Simulation summary

| formula | symmetry | system | theory | remark | result |
|---|---|---|---|---|---|
| BaRuP | P4/nmm | - | HISS | - | density of states within about 0.4 eV of the Fermi level 0.417 states/eV per atom |
| monoclinic Cl3 Cr1 Rb1 | C2/c | neutral point defect H_i, 40-atom supercell, referenced to the pure elements | GGA-PBEsol | not the ground state | formation energy 0.53 eV |
| monoclinic Co1 Fe3 Ni1 Pt5 | Pm | - | r²SCAN | - | mean distance from Ni to its 12 nearest neighbours 2.680 Å; mean distance from Co to its 12 nearest neighbours 2.678 Å |
| hexagonal VSe2 (vanadium diselenide) | P63/mmc | 2D form, 2L | r2SCAN+D3(BJ) | - | cleavage energy 0.46 J/m2 |